First-principles data

When the (Si_Hf–Sn_Hf) defect complex in monoclinic HfO2 (P21/c) (charge +1, spin 1/2, about C1 symmetry, nucleus: O with 1 O at 2.14 Å and 3 Hf at 2.14 to 2.18 Å, with the most spin) is calculated with r2SCAN on HSE06 geometries, the ¹⁷O quadrupolar coupling constant C_Q is -8.01 MHz and the spin-up minus spin-down electron count in the atom's Voronoi cell is 0.565 electrons.

When Mg on Al's site in θ-Al2O3 (C2/m) (charge 0, spin 1/2, on the Al site with 6 O at a mean 1.93 Å, about C1 symmetry, nucleus: O with 3 Al at 1.77 to 1.89 Å, 3.08 Å from the atom with the most spin) is calculated with r2SCAN on HSE06 geometries (remark: HSE06, which gave the structure, may spread the hole too far), the ¹⁷O quadrupolar coupling constant C_Q is 2.24 MHz and the spin-up minus spin-down electron count in the atom's Voronoi cell is 0.036 electrons.

We ran r2SCAN on HSE06 geometries on the point defect Rh_Zr in monoclinic ZrO2 (P21/c) (charge +2, spin 3/2, about C1 symmetry, nucleus: O with 1 Rh at 1.91 Å and 2 Zr at 2.11 to 2.19 Å, 1.91 Å from the atom with the most spin, mean of 2 alike) (remark: a lower, rearranged state exists) and found that its ¹⁷O quadrupolar coupling constant C_Q is -5.97 MHz and its spin-up minus spin-down electron count in the atom's Voronoi cell is 0.120 electrons.